{"compound": "the second transition state in the aqueous cleavage of the Al-O bond of Al(OH)2(H2O)-OSi(OH)3 (a cluster model of a silicate of Al) by H2PO4⁻", "system": "3 further explicit waters, etchant at 1 mol/L, a path on which the metal first binds the new group; at this point: H transfer", "method": "B3LYP-D4/C-PCM", "Al-O distance (bond to the leaving group) [Å]": 1.918, "magnitude of the imaginary frequency [cm-1]": 544}
{"compound": "the third transition state in the aqueous cleavage of the Al-O bond of Al(OH)2(H2O)-OSi(OH)3 (a cluster model of a silicate of Al) by HO2⁻ (keeping its O-O bond)", "system": "3 further explicit waters, etchant at 1 mol/L, a path on which the metal first binds the new group; at this point: Al-O breaks", "method": "B3LYP-D4/C-PCM", "Al-O distance (bond to the leaving group) [Å]": 2.648, "magnitude of the imaginary frequency [cm-1]": 64}
{"compound": "gaseous Al(O2CH)2⁺", "system": "singlet, cation of: bis(formato)aluminium", "method": "ωB97X-D3(BJ)", "Al-O distance (center to ligand) [Å]": 1.825, "smallest O-Al-O angle [degrees]": 73, "largest O-Al-O angle [degrees]": 131}
{"compound": "the gas-phase protolysis Al(CH3)2Cl + H2O2 → Al(CH3)2(OOH) + HCl", "method": "ωB97X-D3(BJ)", "Al-O distance (new bond in the first product) [Å]": 1.80, "Al-O Mayer bond order (new bond in the first product)": 1.28, "Hirshfeld charge on the Al in the first product [e]": 0.55, "H-Cl distance (new bond in the second product) [Å]": 1.28, "H-Cl Mayer bond order (new bond in the second product)": 0.99}
{"compound": "reactant complex of the gas-phase ligand exchange Ir(acac)(CO)2 + Al(CH3)3 → Ir(CH3)(CO)2 + Al(acac)(CH3)2", "system": "singlet; acac: acetylacetonate", "method": "ωB97X-D3(BJ)", "Al-O distance (bond that the reaction forms) [Å]": 2.04, "Al-O Mayer bond order (bond that the reaction forms)": 0.34}
{"compound": "Al(OH)2(H2O)–OSi(OH)3 in an aqueous environment", "system": "bond at the dash intact, prior to any attack", "method": "B3LYP-D4/C-PCM", "Al-O distance (bond to the leaving group) [Å]": 1.746}
{"compound": "gas-phase reaction Al(C2H5)3 + CH3OH → Al(C2H5)2(CH3O) + C2H6", "method": "ωB97X-D3(BJ)", "Al-O distance (new bond in the first product) [Å]": 1.70, "Al-O Mayer bond order (new bond in the first product)": 1.13, "Hirshfeld charge on the Al in the first product [e]": 0.60, "H-C distance (new bond in the second product) [Å]": 1.10, "H-C Mayer bond order (new bond in the second product)": 0.98}
{"compound": "intermediate state in Al-O bond cleavage by F⁻(aq) in Al2O3 modeled as the cluster Al(OH)F(H2O)-OAl(OH)2(H2O)", "system": "3 further explicit waters, etchant at 1 mol/L, a path on which the metal first binds the new group; at this point: with the bond whole and a new group other than water on the metal", "method": "B3LYP-D4/C-PCM", "Al-O distance (bond to the leaving group) [Å]": 1.785}
{"compound": "product complex of the gas-phase reaction Al(CH3CH(CH3)O)(CH3)2 + Si(OCH3)(OSiH3)3 → Al(OSi(OSiH3)3)(CH3)2 + CH3CH(CH3)OCH3", "system": "singlet; second reactant: a molecular model of a methoxy group; surface modeled: silica", "method": "ωB97X-D3(BJ)", "Al-O distance (bond that the reaction breaks) [Å]": 1.96, "Al-O Mayer bond order (bond that the reaction breaks)": 0.46, "C-O distance (bond that the reaction breaks) [Å]": 3.63, "C-O Mayer bond order (bond that the reaction breaks)": 0.00, "Al-O distance (bond that the reaction forms) [Å]": 1.76, "Al-O Mayer bond order (bond that the reaction forms)": 0.93}
{"compound": "complex of SiH(OCH3)3 with AlH2(CH3O) formed when Si(OCH3)4 and AlH3 exchange ligands in the gas phase", "system": "total electron spin 0", "method": "ωB97X-D3(BJ)", "Al-O distance (bond that the reaction forms) [Å]": 1.80, "Al-O Mayer bond order (bond that the reaction forms)": 0.71}
{"compound": "transition state of the gas-phase ligand exchange Cu(acac)2 + AlH3 → CuH(acac) + AlH2(acac)", "system": "doublet path, step 2 of 2; acac: acetylacetonate", "method": "ωB97X-D3(BJ)", "Al-O distance (bond that the reaction forms) [Å]": 1.85, "Al-O Mayer bond order (bond that the reaction forms)": 0.85}
{"compound": "INT2 for Al–O bond cleavage in AlF2(H2O)-OAl(OH)2(H2O) (Al2O3 cluster model) by aqueous HF2⁻", "system": "3 further explicit waters, etchant at 1 mol/L, a path on which the metal first binds the new group; at this point: with the bond whole and a new group other than water on the metal", "method": "B3LYP-D4/C-PCM", "Al-O distance (bond to the leaving group) [Å]": 1.983}
{"compound": "second transition state in the aqueous cleavage of the Al-O bond of Al(OH)2(H2O)-OSi(OH)3 (a cluster model of a silicate of Al) by HF2⁻", "system": "3 further explicit waters, etchant at 1 mol/L, a path on which the metal first binds the new group; at this point: Al-F forms", "method": "B3LYP-D4/C-PCM", "Al-O distance (bond to the leaving group) [Å]": 1.757, "magnitude of the imaginary frequency [cm-1]": 141, "Al-F distance (forming bond) [Å]": 2.552, "angle between the forming bond and the bond to the leaving group [degrees]": 84}
{"compound": "gas-phase reaction Al(CH3CH(CH3)O)(CH3)2 + cyclo[NHSiH2NHSiH2] → Al(cyclo[NSiH2NHSiH2])(CH3)2 + CH3CH(CH3)OH", "system": "second reactant: a molecular model of a silazane ring of two Si; surface modeled: silicon nitride", "method": "ωB97X-D3(BJ)", "Al-O distance (reacting bond in the first reactant) [Å]": 1.70, "Al-O Mayer bond order (reacting bond in the first reactant)": 1.14, "Hirshfeld charge on the Al in the first reactant [e]": 0.61}
{"compound": "the gas-phase reaction Al(CH3CH(CH3)O)(CH3)2 + B(OH)(OSiH3)2 → Al(OB(OSiH3)2)(CH3)2 + CH3CH(CH3)OH", "system": "second reactant: a molecular model of boron's hydroxyl; surface modeled: silica", "method": "ωB97X-D3(BJ)", "Al-O distance (reacting bond in the first reactant) [Å]": 1.70, "Al-O Mayer bond order (reacting bond in the first reactant)": 1.14, "Hirshfeld charge on the Al in the first reactant [e]": 0.61, "H-O distance (reacting bond in the second reactant) [Å]": 0.96, "H-O Mayer bond order (reacting bond in the second reactant)": 0.91}
{"compound": "transition state 2 of the aqueous-phase AlF2(H2O)-OAl(OH)2(H2O) + H3PO4 reaction (Al–O scission, cluster model of Al2O3)", "system": "3 further explicit waters, etchant at 1 mol/L, a path on which the metal first binds the new group; at this point: Al-O breaks", "method": "B3LYP-D4/C-PCM", "Al-O distance (bond to the leaving group) [Å]": 2.609, "magnitude of the imaginary frequency [cm-1]": 138}